Calculated properties

Calculations on a free-standing 0.75 nm thick (110) film of CoSi2 [Fm-3m] (4 atomic layers, with 5 F atoms/nm² adsorbed in an ordered layer on the top face) with PBEsol on rescaled r2SCAN geometries (remark: this method missed its lab check on elements' work functions) yield a work function (mean of the top and bottom faces) of 5.31 eV.

Calculations on tetragonal (P42/nmc) HfO2 with Sr on 3.12% of the cation sites and compensating vacancies on 1.56% of the O sites (clamped to the polar phase's (001) plane at -3% biaxial strain, in its own lowest orientation, one quasi-random Hf31SrO63 cell) with DFT-r2SCAN (remark: not checked against measurements; the tetragonal cell is distorted, and is tetragonal only on average) yield a shortest edge of the pseudocubic cell of 4.884 Å, a middle edge of the pseudocubic cell of 5.101 Å and a longest edge of the pseudocubic cell of 5.272 Å.